Computed values

[rev-vdW-DF2] AlH2(Me-amd) adsorbed on Al-terminated RuAl(100), Me-amd: N,N'-dimethylacetamidinate (remark: this method missed its lab check on binding energies): harmonic free energy of adsorption at 10 Pa (400 °C) = -0.28 eV
[RPBE//rev-vdW-DF2] CH3CH(CH3)NC(CH3)NC(CH3)CH3 adsorbed on Al-terminated NiAl(100) (remark: the same calculation in rev-vdW-DF2 missed its lab check on binding energies): harmonic free energy of adsorption at 10 Pa (200 °C) = -0.17 eV, harmonic free energy of adsorption at 10 Pa (300 °C) = 0.16 eV, harmonic free energy of adsorption at 10 Pa (400 °C) = 0.48 eV
[optB88-vdW//rev-vdW-DF2] AlCp adsorbed on Al/Cu-terminated θ-CuAl2(101) (remark: the same calculation in rev-vdW-DF2 missed its lab check on binding energies): harmonic free energy of adsorption at 10 Pa (200 °C) = -0.37 eV, harmonic free energy of adsorption at 10 Pa (300 °C) = -0.13 eV, harmonic free energy of adsorption at 10 Pa (400 °C) = 0.10 eV
[optB88-vdW//rev-vdW-DF2] Si-terminated HfSi(210) slab with C₂H₄ adsorbed (bulk axes b < c < a) (remark: the same calculation in rev-vdW-DF2 missed its lab check on binding energies): harmonic free energy of adsorption at 10 Pa (200 °C) = 0.26 eV, harmonic free energy of adsorption at 10 Pa (300 °C) = 0.48 eV, harmonic free energy of adsorption at 10 Pa (400 °C) = 0.70 eV
[rev-vdW-DF2] CF₄/Ir(100) (remark: this method missed its lab check on binding energies): harmonic free energy of adsorption at 10 Pa (200 °C) = 0.89 eV, harmonic free energy of adsorption at 10 Pa (300 °C) = 1.09 eV, harmonic free energy of adsorption at 10 Pa (400 °C) = 1.29 eV
[RPBE//rev-vdW-DF2] HCN/Pt(111) (remark: the same calculation in rev-vdW-DF2 missed its lab check on binding energies): harmonic free energy of adsorption at 10 Pa (200 °C) = 0.74 eV, harmonic free energy of adsorption at 10 Pa (300 °C) = 0.99 eV, harmonic free energy of adsorption at 10 Pa (400 °C) = 1.23 eV
[optB88-vdW//rev-vdW-DF2] SiH₃Br on the Mo/Si-terminated (110) surface of tetragonal MoSi₂ (remark: the same calculation in rev-vdW-DF2 missed its lab check on binding energies): harmonic free energy of adsorption at 10 Pa (200 °C) = -0.48 eV, harmonic free energy of adsorption at 10 Pa (300 °C) = -0.23 eV, harmonic free energy of adsorption at 10 Pa (400 °C) = 0.01 eV
[RPBE//rev-vdW-DF2] Si₂H₆ on the Si/Ti-terminated (0001) surface of Ti₅Si₃ (remark: the same calculation in rev-vdW-DF2 missed its lab check on binding energies; the program warned about an electronic state): harmonic free energy of adsorption at 10 Pa (200 °C) = -0.47 eV, harmonic free energy of adsorption at 10 Pa (300 °C) = -0.21 eV, harmonic free energy of adsorption at 10 Pa (400 °C) = 0.04 eV